crystal & symmetry & system & method & remark & result \\
\hline
La$_2$FeIr$_4$Pb$_3$ & P$\bar{4}$m2 & - & optB88-vdW & - & net moment 0.3 μB/atom \\
SnNb2O6 & C2/c & +3% biaxial strain in the (001) plane & r2SCAN meta-GGA & doubtful & energy relative to the unstrained cell 14.96 meV/atom \\
vanadium(III) chloride & - & ultrathin sheet & r2SCAN meta-GGA & - & electron affinity 6.1 eV \\
BiTaS4 & Pnna & - & DFT (PBEsol) & - & onset of strong absorption (10 per μm) 1.028 eV; reflectance at 589 nm 53.80 %; refractive index at 589 nm 3.779; extinction coefficient at 589 nm 3.143; refractive index at 193 nm 1.561; extinction coefficient at 193 nm 1.633 \\